DFT results

alpha-aluminum oxide [R-3c], at 3 GPa; DFT (PBEsol); frequency of the lowest Γ-point optical mode (negative values denote imaginary frequencies) 306.8 cm⁻¹; mean clamped-ion dielectric constant 3.252; vs observed: Al2O3 (R-3c) at ambient pressure: electronic permittivity = 3.1 (single crystal, 300 K)
Sn2S3Se [P3m1], at 4 GPa; PBE+D3(BJ); frequency of the lowest Γ-point optical mode (negative values denote imaginary frequencies) 44.07 cm⁻¹